DFT results

[PBEsol ΔSCF on r2SCAN+rVV10 geometries] hydroxylated monoclinic HfO2 (-111) facet with 2.3 terminal OH and 2.3 μ-OH groups per nm², Hf atom (in C10H10ClHf; bonded to 10 C and Cl, and to O of the surface) of the adsorbed product of the step O-H* + HfCp2Cl2 → O-Hf(C5H5)2Cl* + HCl, θ = 0.76 nm⁻² (remark: its lab check passed, but had no case like this; the product may have lower forms; less sure for a transition metal in a compound): Hf 4f7/2 CLS relative to the substrate component = 0.16 eV
[r2SCAN ΔSCF on r2SCAN+rVV10 geometries] (101) surface of α-cristobalite SiO2 with a single-silanol density of 4.9 nm⁻², Hf atom (in C6H19GaHfN3O2; bonded to O and 3 N) of the adsorbed product of the step Ga-O-H* + Hf(NMe2)4 → Ga-O-Hf(NMe2)3* + HNMe2 (earlier: GaMe3 binds at O-H and loses Me as CH4, then H2O replaces the grafted group's Me with OH, releasing CH4 (twice)), θ = 0.61 nm⁻² (remark: not checked against measurements; the product may have lower forms; less sure for a transition metal in a compound): Hf 4f7/2 binding energy shift relative to Hf bonded to 4 N in gas-phase Hf(NMe2)4 = 0.63 eV, initial-state part of the Hf 4f7/2 shift (relative to Hf bonded to 4 N in gaseous Hf(NMe2)4) = 1.04 eV, final-state (screening) part of the Hf 4f7/2 shift (relative to Hf bonded to 4 N in gaseous Hf(NMe2)4) = -0.41 eV
[RPBE ΔSCF on r2SCAN+rVV10 geometries] TiN(111), with a full layer of NH in the places of the next N, Hf atom (in C6H18HfN3; bonded to 3 N, and to 3 N of the surface) of the adsorbed product of the step N-H* + Hf(NMe2)4 → N-Hf(NMe2)3* + HNMe2, coverage 1.08 per nm² (remark: not checked against measurements; an idealized termination; the product may have lower forms; less sure for a transition metal in a compound): core-level Hf 4f7/2 binding-energy shift (relative to Hf bonded to 4 N in gaseous Hf(NMe2)4, after adding the adsorbate-free surface's work function) = -2.20 eV
[r2SCAN ΔSCF on r2SCAN+rVV10 geometries] hydroxylated cubic bixbyite In2O3(111) (3.4 bridging OH/nm²), Hf atom (in C6H18HfN3; bonded to 3 N, and to 2 O of the surface) of the adsorbed product of the step O-H* + Hf(NMe2)4 → O-Hf(NMe2)3* + HNMe2, θ = 0.56 nm⁻² (remark: not checked against measurements; the product may have lower forms; less sure for a transition metal in a compound): Hf 4f7/2 binding energy shift relative to Hf bonded to 4 N in gas-phase Hf(NMe2)4 = -0.56 eV, initial-state part of the Hf 4f7/2 shift (relative to Hf bonded to 4 N in gaseous Hf(NMe2)4) = 0.25 eV, final-state (screening) part of the Hf 4f7/2 shift (relative to Hf bonded to 4 N in gaseous Hf(NMe2)4) = -0.81 eV